{"compound": "As4 Pd4 Ti2 Zr1", "space_group": "Pm", "method": "DFT-r2SCAN", "volume [Å^3/atom]": 17}